Computed values

At the SevenNet-l3i5 (machine-learned potential) level, BaCaO6Zr2 (Pmm2) shows an atomic volume of 15 Å^3/atom.